First-principles data

AgAuAl2S4 (I-4, No. 82) / WC (remark: doubtful: it includes the strain energy of another functional's geometry) / energy relative to the composition-weighted average of AgAlS2 and AuAlS2 in their I-42d forms -0.880 meV per atom